Simulation summary

Calculations on aqueous Si-O scission with H3PO4 as the etching species (Si(OH)2F-OSiH3 cluster for SiO2) (2 added explicit waters, c(etchant) = 1 mol/L, along the associative path) with B3LYP-D4/C-PCM (remark: this method missed its lab check) yield a rise in G at 25 °C evaluated between the same two points as the ωB97M-V barrier of 52.3 kJ/mol.